Simulation summary

According to rVV10, ordered GeS0.5Te1.5 (space group No. 8) (under biaxial strain of -0.8% in the (001) plane) has a lowest optical phonon at the zone centre (negative if imaginary) of 45.04 cm⁻¹.
According to DFT (r2SCAN), Mg3Sc2 (space group R-3m) (remark: without LO-TO splitting) has a top optical phonon of 245 cm⁻¹.
According to LAK, K2 Pb1 Sb2 Sn1 (space group No. 156) (same cell size and shape as K2PbSnAs2) has a calculated smallest direct gap of 0.962 eV.
According to r2SCAN+rVV10, Be2 Cd2 Se1 Te3 (space group No. 156) has an energy of formation of -0.42 eV per atom.